| crystal | space group | functional | mean density of states in a window of roughly ±0.2 eV centred on E_F [states/eV per atom] |
|---|---|---|---|
| Ti2W3 | R-3m | TM | 1.132 |